Simulation summary

| Formula | Space group | System | Functional | Remark | Result |
|---|---|---|---|---|---|
| Zr | P63/mmc | interstitial Mn | r2SCAN meta-GGA | - | magnetic moment of Mn 0 μB; relaxation volume 12.8 Å³; shortest Mn-Zr distance 2.46 Å |
| Ru | P6₃/mmc | Mn-N pair (Mn on Ru's site and interstitial N), 96-site supercell, pair separation 1.90 Å, 2 common host neighbors, N coordinated by 5 Ru | r2SCAN meta-GGA | the functionals find different magnetic states | magnetic moment of Mn 3.02 μB; magnetic moment of N 0.05 μB |
| Nb | Im-3m | Mn migration by the interstitial mechanism | optB86b-vdW on r2SCAN geometries | - | magnetic moment of Mn (at the transition state) 0 μB |
| AlRu | Pm3̄m | Mn_Al center, CsCl-type, supercell with 108 lattice sites | r2SCAN meta-GGA | - | magnetic moment of Mn 3.10 μB |
| Re | P6₃/mmc | vacancy-mediated migration of manganese, substitutional on the Re site, paired with V_Re | RPBE on r2SCAN geometries | - | magnetic moment of Mn (in the lowest state) 2.14 μB |
| Ta | P4₂/mnm | Mn_Ta center, most stable of the symmetry-inequivalent sites | PBEsol on r2SCAN geometries | - | magnetic moment of Mn 0.97 μB |
| Al₂Cu | I4/mcm | Mn-N pair (Mn on Cu's site and interstitial N), θ-phase, 96 lattice sites per supercell, pair distance 5.69 Å, sharing no host neighbours, N sitting next to 4 Al atoms | r2SCAN meta-GGA | the functionals find different magnetic states | magnetic moment of Mn 2.80 μB; magnetic moment of N 0.00 μB |
| AlIr | Pm3̄m | Mn on Al's site at the antiphase boundary on (110), R = 1/2[11̄1], after in-plane sliding away from the ideal structure | r2SCAN meta-GGA | - | magnetic moment of Mn (on the site nearest the fault plane) 3.67 μB; magnetic moment of Mn (far from the fault) 3.82 μB |
| TaB2 | P6/mmm | Mn migration by the vacancy mechanism, on Ta's site, paired with a vacancy of Ta | RPBE on r2SCAN geometries | - | magnetic moment of Mn (at the transition state) 1.77 μB |